Simulation summary

crystal  case  functional  remark  initial-state O 1s binding energy relative to the average for oxygen in the defect-free film [eV]  O 1s binding energy shift without final-state effects, relative to the same atom in the absence of the defect [eV]
InGaZnO<sub>4</sub> in the amorphous state  O atom (bonded to 1 Ga and 2 Zn; 3.01 Å from the defect) at an O vacancy holding one H (charge -1; as H on metal; the missing O was bonded to 1 Ga and 2 Zn; nearest metals Ga at 1.8 Å, Zn at 2.1 Å, In at 2.5 Å, Zn at 3.0 Å and Zn at 3.4 Å)  r²SCAN  not checked against measurements; a learned potential made the glass; metals trap two of the electrons, and in HSE06 such forms are almost never as stable as charge +1; includes a lasting rearrangement of the glass; without the cell's charged background, about 0.2 eV higher per unit of positive charge; with the core hole its sign may differ  0.07  0.05